Computed values

Y$_3$ScAl$_4$(110) (P4/mmm, No. 123), 4.9 Å film / HSEsol / vacuum work function: 3.17 eV
Y$_5$Ir$_4$In(110) (P4/mmm, No. 123), 7.1 Å film / hybrid DFT (HSE06) (remark: doubtful) / density of electronic states g(E) within roughly 0.2 eV on either side of the Fermi level: 0.399 states/eV per atom
GeTiTe3 (R-3) / rMS-RPBEl / density of electronic states g(E) within roughly 0.2 eV on either side of the Fermi level: 0.616 states/eV per atom / maximum site-projected spin moment: 0.511 μB
Pd$_8$Ge (I4/mmm, No. 139) / hybrid DFT (HSE06) / density of electronic states g(E) within roughly 0.4 eV on either side of the Fermi level: 0.791 states/eV per atom